Computed values

α-cristobalite SiO₂(101) (4.9 single silanols per nm²) with adsorbed Ni(PF₃)₄, molecular adsorption, coverage 0.61 nm⁻² by ωB97M-V//r²SCAN+rVV10 (remark: the same calculation in r2SCAN+rVV10 missed its lab check) => adsorption energy, negative when adsorption is favourable -0.76 eV
CF₃ on clean α-Al₂O₃(0001), molecular adsorption, coverage 0.73 nm⁻² by r²SCAN+rVV10 (remark: not checked against measurements) => adsorption energy, negative when adsorption is favourable -0.45 eV
H2 adsorbed on Ru(0001) precovered with 1.9 dmbd per nm², 1.59 nm² cell, dmbd: 2,3-dimethylbutadiene by rev-vdW-DF2 (remark: this method missed its lab check on clean surfaces; an adsorbed state may be short-lived) => surface binding energy of the adsorbate, E_b (negative if bound) -0.47 eV
atomic H adsorbed on β-Si3N4(0001) with 6.0 Cl and 6.0 NH per nm², θ = 0.67 nm⁻² by r²SCAN+rVV10 (remark: not checked against measurements) => adsorption energy, negative when adsorption is favourable -0.08 eV, E_ad referenced to 0.5 H₂ 2.25 eV
MgCp2 adsorbed on bare NiSi(010), in the setting Pnma, whose b is the shortest axis, molecular adsorption, coverage 0.89 nm⁻² by r²SCAN+rVV10 (remark: not checked against measurements; partly dissociated, with a bond stretched by over 18%; the thin slab distorts; the surface is metastable, as it has a lower form; at best metastable, as a reacted form is lower in r2SCAN+rVV10) => adsorption energy, negative when adsorption is favourable -1.73 eV
atomic Cl adsorbed on Ge(100)-(2×1), with one Cl on each dimer atom, θ = 0.78 nm⁻² by r²SCAN+rVV10 (remark: not checked against measurements; a self-trapped state could be lower; the gap nearly closes, so it's sensitive to the cell and method; a bond of the surface opens) => adsorption energy, negative when adsorption is favourable -1.58 eV, E_ad referenced to 0.5 Cl₂ -0.27 eV
CH₃CHCHC(CH₃)O adsorbed on the Co/Si termination of CoSi(100) by RPBE//rev-vdW-DF2 (remark: the same calculation in rev-vdW-DF2 missed its lab check) => surface binding energy of the adsorbate, E_b (negative if bound) -0.68 eV, reaction energy to form it from the gases CH₄, H₂O and H₂ 5.28 eV
MeOH adsorbed on Si0.5Ge0.5(100), with OH on each dimer's Si and H on its Ge, on alternate sides of the row, molecular adsorption, coverage 0.82 nm⁻² by rev-vdW-DF2//r²SCAN+rVV10 (remark: not checked against measurements; one random arrangement of the alloy) => adsorption energy, negative when adsorption is favourable -0.69 eV
AlCl₃ on OH/H-terminated GaN(10-10), one OH per top Ga and one H per top N, molecular adsorption, coverage 1.01 nm⁻² by ωB97M-V//r²SCAN+rVV10 (remark: not checked against measurements; counts from the monomer, though the vapour can be largely dimers; at best metastable, as a reacted form is lower in r2SCAN+rVV10) => adsorption energy, negative when adsorption is favourable -2.40 eV
phenol adsorbed on Ir(111), with a quarter layer of O in fcc hollows (2×2), molecular adsorption, coverage 0.98 nm⁻² by rev-vdW-DF2 (remark: not checked against measurements; a bond of the surface opens) => adsorption energy, negative when adsorption is favourable -1.71 eV
HF on mono-H-terminated Si(100)-(2×1), both dimer atoms carrying one H each, molecular adsorption, coverage 0.85 nm⁻² by CCSD(T)-corrected RPA+rSE//r²SCAN+rVV10 (remark: not checked against measurements) => adsorption energy, negative when adsorption is favourable -0.16 eV
Al(N(CH3)2)Cl2 adsorbed on Al/Ir-terminated IrAl(110) by optB88-vdW//rev-vdW-DF2 (remark: the same calculation in rev-vdW-DF2 missed its lab check) => surface binding energy of the adsorbate, E_b (negative if bound) -2.61 eV, E_f [Al(s)/CH₄(g)/NH₃(g)/HCl(g)/H₂(g) references] -3.45 eV
TiCl₄ adsorbate on a bare m-HfO₂(-111) slab, molecular adsorption, coverage 0.76 nm⁻² by RPA+rSE@PBEsol//r²SCAN+rVV10 (remark: not checked against measurements) => adsorption energy, negative when adsorption is favourable -3.11 eV
H₂ on Mo(110) at an initial Cp coverage of 2.3 nm⁻², A = 1.75 nm² by RPBE//rev-vdW-DF2 (remark: the same calculation in rev-vdW-DF2 missed its lab check on clean surfaces; an adsorbed state may be short-lived) => surface binding energy of the adsorbate, E_b (negative if bound) -0.08 eV
clean anatase TiO₂(101) with adsorbed NH₃, molecular adsorption, coverage 0.86 nm⁻² by rev-vdW-DF2//r²SCAN+rVV10 => adsorption energy, negative when adsorption is favourable -1.16 eV
InCp adsorbed on bare bixbyite In2O3(111), molecular adsorption, coverage 0.56 nm⁻² by r²SCAN+rVV10 (remark: not checked against measurements; partly dissociated, with a bond stretched by over 18%; electrons probably enter the slab's conduction band, so it's sensitive to the cell and method; a lower structure may have been missed) => adsorption energy, negative when adsorption is favourable -1.29 eV
NO adsorbate on a clean TiN(100) substrate, molecular adsorption, coverage 0.86 nm⁻² by vdW-DF2 (remark: the same calculation in r2SCAN+rVV10 missed its lab check) => adsorption energy, negative when adsorption is favourable -1.98 eV
N₂O adsorption on clean P4_2/mnm SnO₂(110), molecular adsorption, coverage 0.78 nm⁻² by ωB97M-V//r²SCAN+rVV10 (remark: depends on the slab's thickness) => adsorption energy, negative when adsorption is favourable -0.63 eV
W(CO)₆/hydroxylated bixbyite Y₂O₃(111), bridging OH density 3.1 nm⁻², molecular adsorption, coverage 0.52 nm⁻² by RPBE-D3//r²SCAN+rVV10 (remark: not checked against measurements) => adsorption energy, negative when adsorption is favourable -1.06 eV
MoH2Cp2 adsorbed on Si-terminated tetragonal MoSi2(112) by optB88-vdW//rev-vdW-DF2 (remark: the same calculation in rev-vdW-DF2 missed its lab check; some starts fell apart, so it may be short-lived) => surface binding energy of the adsorbate, E_b (negative if bound) -1.41 eV, formation energy referenced to solid Mo and gas-phase CH₄ and H₂ 10.37 eV
O2 adsorbed on bare wurtzite ZnO(10-10), coverage 0.75 per nm², intact by r²SCAN+rVV10 (remark: not checked against measurements) => adsorption energy, negative when adsorption is favourable -0.26 eV
NH3 adsorbed on Al-terminated γ-TiAl(110) by optB88-vdW//rev-vdW-DF2 (remark: the same calculation in rev-vdW-DF2 missed its lab check) => surface binding energy of the adsorbate, E_b (negative if bound) -0.88 eV
AsEt3 adsorbed on bare Cu(111), molecular adsorption, coverage 0.67 nm⁻² by vdW-DF2 (remark: the same calculation in r2SCAN+rVV10 missed its lab check) => adsorption energy, negative when adsorption is favourable -0.95 eV
CH3COOH/Cu₂O(111) (clean surface), molecular adsorption, coverage 0.81 nm⁻² by HSE06-D3//r²SCAN+rVV10 => adsorption energy, negative when adsorption is favourable -1.68 eV